formula & space group & theory & result \\
\hline
Y3Ga3Al2 & Cmcm & r²SCAN & Y 4d PDOS per atom integrated over occupied states 2.1; Y 4d-band center vs. E$_{F}$ (occupied states) -1.96 eV; Ga 4s PDOS per atom integrated over occupied states 1.1; Ga 4s-band center vs. E$_{F}$ (occupied states) -6.75 eV; Ga 4p PDOS per atom integrated over occupied states 2.4; Ga 4p-band center vs. E$_{F}$ (occupied states) -2.63 eV \\
Pd6CuSe2 & Fmmm & r²SCAN & Pd 4d PDOS per atom integrated over occupied states 9.3; Pd 4d-band center vs. E$_{F}$ (occupied states) -2.58 eV; Cu 3d PDOS per atom integrated over occupied states 9.8; Cu 3d-band center vs. E$_{F}$ (occupied states) -2.10 eV; Se 4p PDOS per atom integrated over occupied states 4.2; Se 4p-band center vs. E$_{F}$ (occupied states) -5.26 eV \\